DFT results

Formula & Space group & Functional & Remark & Static permittivity & experiment \\
\hline
B1 O6 Sb3 & No. 4 & HSE06 hybrid DFT & - & 26.7 & - \\
BiInS3 (bismuth indium sulfide) & No. 62 & r2SCAN meta-GGA & - & 28.7 & - \\
CaCu2O3 (calcium copper oxide) & No. 59 & r2SCAN+U+rVV10, with HSE06's ε∞ & - & 10.5 & - \\
Ruddlesden-Popper Sr2TiO4 & I4/mmm & HSE06 hybrid DFT & - & 64.6 & static permittivity = 37 (ceramic, microwave frequency) \\
anatase titania & No. 141 & r2SCAN meta-GGA & - & 47.0 & static permittivity = 31 (anatase) \\
disodium ditungstate & No. 46 & r2SCAN meta-GGA & - & 26.1 & Na2W2O7 (Cmce): static permittivity = 8.1 (ceramic, microwave frequency) \\
BeGaHfN3 & Cc & r2SCAN meta-GGA & - & 12.6 & - \\
β-sodium ferrite & - & PBEsol+U & - & 7.8 & - \\
yttrium hafnate pyrochlore & - & r2SCAN meta-GGA & - & 35.9 & - \\
NaBa7Fe2Ti3Nb3O24 & R3m & PBEsol+U & - & 110.8 & - \\
Ba1 Cd1 Ge1 S4 & No. 43 & r2SCAN+rVV10 & - & 8.6 & - \\
Ge3 S8 Si1 & No. 11 & r2SCAN+rVV10 & relaxed again to a c axis 7% longer than its try's & 6.5 & - \\